Calculated properties

Within r²SCAN+rVV10, from the optical spectrum, trigonal InSn4Bi4Sb3 (P3m1) is found to have a plasma energy of the free electrons of 4.15 eV.